DFT results

1. CsNbF6 in R-3, (11-20) surface, 4.0 Å film: rSCAN (remark: doubtful: it includes the strain energy of another functional's geometry) E_surf 0.11 J m-2
2. pseudobrookite-type MgO5Ti2, (0 0 1) facet, 5.1 Å film: DFT (LDA) (remark: doubtful: it includes the strain energy of another functional's geometry) E_surf 1.68 J m-2
3. cobalt platinum silicide CoPtSi4 in #166, (11-20) facet, 3.9 Å film: DFT-r2SCAN (remark: doubtful: it includes the strain energy of another functional's geometry) E_surf 1.51 J m-2
4. Bi2O2Te in #139, (1 0 1) facet, 3.8 Å film: DFT-r2SCAN (remark: doubtful: it includes the strain energy of another functional's geometry) E_surf 0.39 J m-2
5. Al2GeO7Si in #8, (0 1 0) facet, 3.9 Å film: WC (remark: doubtful: it includes the strain energy of another functional's geometry) E_surf 2.17 J m-2
6. zinc blende AlAs, (1 1 0) facet, 16.2 Å film: PET-MAD-S 1.6 (machine-learned potential) E_surf 0.84 J m-2
7. Sc-Nb-Ga compound ScNbGa2 in #123, (1 1 0) facet, 10.2 Å film: DFT-PBE (remark: doubtful: it includes the strain energy of another functional's geometry) E_surf 1.13 J m-2
8. gallium aluminum nitride GaAl2N3 in #164, (11-20) facet, 7.3 Å film: PET-OMAD-S (machine-learned potential) E_surf 2.81 J m-2
9. Nb-Mo compound NbMo in #10, (1 0 0) facet, 9.3 Å film: DFT-PBEsol E_surf 3.07 J m-2
10. AlB3N4 in #156, (11-20) facet, 4.0 Å film: DFT (LDA) (remark: doubtful: it includes the strain energy of another functional's geometry) E_surf 2.23 J m-2
11. LiAgF2 in Pmn21, (100) surface, 6.3 Å film: DFT-PBE E_surf 0.27 J m-2
12. CHf2N in #59, (0 1 0) facet, 6.8 Å film: DFT-PBEsol E_surf 1.85 J m-2
13. CHf5N4 in #87, (1 1 0) facet, 5.1 Å film: vdW-DF-cx (remark: doubtful: it includes the strain energy of another functional's geometry) E_surf 2.60 J m-2
14. altaite (PbTe), (0 0 1) facet, 13.1 Å film: PBE+SOC (remark: doubtful: it includes the strain energy of another functional's geometry) E_surf 0.13 J m-2
15. Pt-Cu compound PtCu3 in #12, (0 1 0) facet, 8.1 Å film: MEAM (force field) E_surf 1.71 J m-2
16. AsO6PbSb in #149, (11-20) facet, 10.4 Å film: DFT-r2SCAN (remark: doubtful: it includes the strain energy of another functional's geometry) E_surf 0.93 J m-2